At the DFT-PBE level, ScSn2BiO6 in No. 44 (remark: doubtful: the gap is so narrow that the bands may be inverted) shows an electron band mass of 0.62 m_0.
At the DFT-PBE level, BaSrZrSnO6 in No. 47 shows an electron band mass of 0.39 m_0.